According to r²SCAN, tetragonal gadolinium iron cobalt silicide (GdFeCoSi2) [No. 119] has a volume of 14.9 Å³/atom.
According to r2SCAN+rVV10, triclinic C6H6N4O8 [No. 2] has a shear modulus of 10.7 GPa, a Young's modulus of 27.0 GPa, a Poisson ratio of 0.26, a density of 2.11 g/cm³, a hydrostatic bulk modulus of 18.1 GPa and a universal anisotropy index of 0.94.
According to r²SCAN, monoclinic zirconium palladium germanide (Zr2PdGe2) [No. 12] has an electrons per atom (filled shells, Ge 4p) of 3.0 and a band centre from the Fermi level (filled shells, Ge 4p) of -3.57 eV.
According to r2SCAN shifted to the HSE06 gap with spin–orbit coupling, monoclinic potassium lead bismuth selenide (KPbBiSe3) [No. 11] has a calculated onset above band gap of 0.25 eV, an onset of direct absorption at 10 per μm of 1.61 eV, a direct absorption at 589 nm of 24 per μm and an efficiency of an ideal solar cell 0.5 μm thick by direct absorption of 23.5 %.
At the HSE06 level, BiMnOsO6 [P42nm] shows a calculated band gap of 0.00 eV.
According to r2SCAN shifted to the HSE06 gap, orthorhombic lanthanum magnesium hydride (La2MgH8) [No. 71] has a refractive index at 589 nm (along a) of 2.70, a refractive index at 589 nm (along b) of 2.47 and a refractive index at 589 nm (along c) of 2.52.
At the r2SCAN+U level, cubic cerium copper manganese oxide (CeCu3Mn4O12) [No. 204] shows a net magnetic moment of 0.55 μB/atom.
According to r²SCAN, monoclinic Zr-Mn-Pd compound ZrMn2Pd8 [No. 12] has a volume of 15.4 Å³/atom.
According to r2SCAN+rVV10, triclinic ReH7C2O5 [No. 2] has a bulk over shear modulus of 1.85, a longitudinal sound speed of 3.02 km/s, a transverse sound speed of 1.69 km/s, a mean sound speed of 1.88 km/s, a Debye temperature of 271 K and a minimum lattice thermal conductivity of 0.83 W/(m K).
According to r²SCAN, K6O(PO4)Cl [F-43m] has an electrons per atom (filled shells, Cl 3p) of 5.8 and a band centre from the valence band top (filled shells, Cl 3p) of -3.18 eV.
According to r2SCAN with spin–orbit coupling, Pb2SeS [R-3m] has a valence spin splitting of 0.00 meV, a valence spin splitting coefficient α of 0.00 eV Å, a conduction spin splitting of 0.00 meV and a conduction spin splitting coefficient α of 0.00 eV Å.
At the r²SCAN level, monoclinic CP2Ru2Sr2 [No. 12] shows an electrons per atom (filled shells, Ru 4d) of 7.4, a band centre from the Fermi level (filled shells, Ru 4d) of -3.56 eV, an electrons per atom (filled shells, C 2p) of 3.2, a band centre from the Fermi level (filled shells, C 2p) of -4.24 eV, an electrons per atom (filled shells, P 3p) of 3.9 and a band centre from the Fermi level (filled shells, P 3p) of -4.03 eV.